First-principles data

crystal	symmetry	method	result
Ca₂Rh₃ZnAs₄	P-4m2	DFT-r2SCAN	plasma energy 4.08 eV; Fermi velocity v_F (rms) 4.68 ×10⁵ m/s; ρλ 15.2 ×10⁻¹⁶ Ω m²; lowest Drude plasma frequency 2.41 eV; highest plasma frequency ω_p in any direction 4.70 eV; best-axis ρλ 11.7 ×10⁻¹⁶ Ω m²
K₅Tl₃O	Cmcm	DFT-r2SCAN	E_f -0.52 eV/atom